Within r²SCAN+rVV10 with HSE06 band edges, tin(100)/yttrium oxyfluoride (0001) (remark: this method failed a lab check: a barrier's change between two metals on one substrate) is found to have a barrier height Φ_Bn of 3.11 eV and a barrier height Φ_Bp of 3.55 eV. Within r²SCAN with HSE06 band edges, the ScGa–cadmium telluride (001) interface (remark: this method failed its lab check) is found to have a barrier height Φ_Bn of 0.63 eV and a barrier height Φ_Bp of 0.61 eV. P-6m2 NbN(10-10) on Pnnm CaBr2(010) was studied in r²SCAN+rVV10 with HSE06 band edges (remark: this method failed a lab check: a barrier's change between two metals on one substrate), where its barrier height Φ_Bn equals 4.44 eV and its barrier height Φ_Bp equals 1.44 eV. Ag3Sb on Ge(001) was studied in r²SCAN with HSE06 band edges (remark: this method failed its lab check), where its barrier height Φ_Bn equals 0.62 eV and its barrier height Φ_Bp equals 0.03 eV. NbRh on BP(001) was studied in r²SCAN with HSE06 band edges (remark: this method failed its lab check), where its barrier height Φ_Bn equals 1.30 eV and its barrier height Φ_Bp equals 0.65 eV. Within r²SCAN with HSE06 band edges, the YGa–6H-SiC(0001) interface (remark: this method failed its lab check) is found to have a barrier height Φ_Bn of 0.99 eV and a barrier height Φ_Bp of 1.92 eV. V2B3 on F-terminated diamond(111) was studied in r²SCAN with HSE06 band edges (remark: this method failed its lab check), where its barrier height Φ_Bn equals 0.27 eV and its barrier height Φ_Bp equals 5.03 eV. Within r²SCAN+rVV10 with HSE06 band edges, ScRh3(111)/tin disulfide (0001) (remark: this method failed a lab check: a barrier's change between two metals on one substrate) is found to have a barrier height Φ_Bn of 0.42 eV and a barrier height Φ_Bp of 1.86 eV.